crystal; space group; case; functional; hole effective mass mh* harmonically averaged over directions [m_0]; total energy per atom referenced to zero strain [meV atom⁻¹]; half-trace of the in-plane stress tensor (compression negative) [GPa]
Al3GaP4; P-43m; +1.6% biaxial strain in the (111) plane, other dimensions held; PBE; 0.305; 6.323; 3.046